Computed values

We ran DFT-LDA on the (010) surface of Ag3SnP7 (P21/m) (16.5 Å film) (remark: doubtful: it includes the strain energy of another functional's geometry) and found that its γ_surf is 1.12 J/m^2.
When Zn4Cd4SbSe5Te2 (P1) (dopants on nearby sites) is calculated with PET-OMat-S (machine-learned potential), the pair interaction energy (negative = attractive) is -0.343 eV.
When a (110) film of AlAs (about 14 Å thick, with nitrogen in place of the outermost arsenic) is calculated with GGA-PBE, the work function φ is 4.71 eV.
We ran GGA-PBE on the (110) surface of PdFe3 (Fm-3m) (4.1 Å film) and found that its electronic DOS in a window of about ±0.2 eV centered on the Fermi energy is 0.945 states/eV per atom, its electron spin polarization in an energy window around EF is -64.23 % and its maximum local spin moment is 2.996 μ_B.